Simulation summary

GaY6ScN8 [P3m1] by SevenNet-0+D3(BJ) (machine-learned potential) -> elastic stiffness c44 73.12 GPa, ν_VRH 0.361, longitudinal acoustic velocity (polycrystalline average) 6.274 km s⁻¹, speed of sound (shear waves, polycrystal) 2.926 km s⁻¹, Debye temperature from elastic constants 389.6 K
WMo5N3 [P3m1] by PET-MAD-S 1.6 (machine-learned potential) -> elastic stiffness c44 90.52 GPa, ν_VRH 0.333, longitudinal acoustic velocity (polycrystalline average) 5.941 km s⁻¹, speed of sound (shear waves, polycrystal) 2.974 km s⁻¹, Debye temperature from elastic constants 434.7 K
IrMoTaV [F-43m] by r²SCAN -> elastic stiffness c44 107.4 GPa, ν_VRH 0.310, longitudinal acoustic velocity (polycrystalline average) 5.436 km s⁻¹, speed of sound (shear waves, polycrystal) 2.854 km s⁻¹, Debye temperature from elastic constants 384.1 K
Co2Rh [Fd-3m] by PBEsol -> elastic stiffness c44 106.3 GPa, highest spin moment of any atom 1.838 μB, ν_VRH 0.325, longitudinal acoustic velocity (polycrystalline average) 6.027 km s⁻¹, speed of sound (shear waves, polycrystal) 3.069 km s⁻¹, Debye temperature from elastic constants 450.9 K
Ba2GeTe3 [P-3m1], on the lattice of Ba2SnTe3 by PET-OMat-S (machine-learned potential) -> elastic stiffness c44 22.05 GPa, ν_VRH 0.234, longitudinal acoustic velocity (polycrystalline average) 3.072 km s⁻¹, speed of sound (shear waves, polycrystal) 1.811 km s⁻¹, Debye temperature from elastic constants 173.7 K
RhBaPO6 [P-31c] by MACE-MPA-0 (machine-learned potential) -> elastic stiffness c44 28.67 GPa, ν_VRH 0.335, longitudinal acoustic velocity (polycrystalline average) 5.836 km s⁻¹, speed of sound (shear waves, polycrystal) 2.907 km s⁻¹, Debye temperature from elastic constants 401.1 K
CrV3C4 [P4/mmm] by GFN1-xTB (tight binding) -> elastic stiffness c44 91.08 GPa, ν_VRH 0.302, longitudinal acoustic velocity (polycrystalline average) 7.983 km s⁻¹, speed of sound (shear waves, polycrystal) 4.255 km s⁻¹, Debye temperature from elastic constants 700.1 K
VIr3 [Pm-3m], at 2 GPa by r²SCAN -> elastic stiffness c44 291.1 GPa, ν_VRH 0.224, longitudinal acoustic velocity (polycrystalline average) 5.993 km s⁻¹, speed of sound (shear waves, polycrystal) 3.574 km s⁻¹, Debye temperature from elastic constants 491.7 K
Cd4STe3 [P3m1] by SevenNet-0 (machine-learned potential) -> elastic stiffness c44 8.88 GPa, ν_VRH 0.380, longitudinal acoustic velocity (polycrystalline average) 2.958 km s⁻¹, speed of sound (shear waves, polycrystal) 1.302 km s⁻¹, Debye temperature from elastic constants 135.3 K
FeIr4 [R-3m] by MACE-MPA-0 (machine-learned potential) -> elastic stiffness c44 144.8 GPa, ν_VRH 0.282, longitudinal acoustic velocity (polycrystalline average) 5.439 km s⁻¹, speed of sound (shear waves, polycrystal) 2.995 km s⁻¹, Debye temperature from elastic constants 411.9 K
RuMn3Hf2 [R-3m] by PET-OMat-S (machine-learned potential) -> elastic stiffness c44 52.43 GPa, ν_VRH 0.376, longitudinal acoustic velocity (polycrystalline average) 4.274 km s⁻¹, speed of sound (shear waves, polycrystal) 1.905 km s⁻¹, Debye temperature from elastic constants 260.3 K
FeBa3Sb2O6 [P-3m1] by CHGNet 0.3.0 (machine-learned potential) -> elastic stiffness c44 12.57 GPa, ν_VRH 0.365, longitudinal acoustic velocity (polycrystalline average) 3.321 km s⁻¹, speed of sound (shear waves, polycrystal) 1.530 km s⁻¹, Debye temperature from elastic constants 192.4 K
Al2NiRu [P4/mmm] by SevenNet-0 (machine-learned potential) -> elastic stiffness c44 59.20 GPa, ν_VRH 0.394, longitudinal acoustic velocity (polycrystalline average) 6.464 km s⁻¹, speed of sound (shear waves, polycrystal) 2.699 km s⁻¹, Debye temperature from elastic constants 387.0 K
In5IrHf [P4/mmm] by PET-MAD-S 1.6 (machine-learned potential) -> elastic stiffness c44 27.40 GPa, ν_VRH 0.350, longitudinal acoustic velocity (polycrystalline average) 3.513 km s⁻¹, speed of sound (shear waves, polycrystal) 1.688 km s⁻¹, Debye temperature from elastic constants 202.6 K
Pb3Si3N8 [P-6] by PET-OMAD-S (machine-learned potential) -> elastic stiffness c44 47.83 GPa, ν_VRH 0.262, longitudinal acoustic velocity (polycrystalline average) 5.276 km s⁻¹, speed of sound (shear waves, polycrystal) 2.996 km s⁻¹, Debye temperature from elastic constants 415.1 K
Bi2LuLi3 [P-3m1] by SevenNet-0 (machine-learned potential) -> elastic stiffness c44 16.81 GPa, ν_VRH 0.330, longitudinal acoustic velocity (polycrystalline average) 2.935 km s⁻¹, speed of sound (shear waves, polycrystal) 1.477 km s⁻¹, Debye temperature from elastic constants 175.0 K